{"formula": "Re2Al", "sg": "I4/mmm", "xc": "DFT-r2SCAN", "computed band gap [eV]": 0.00}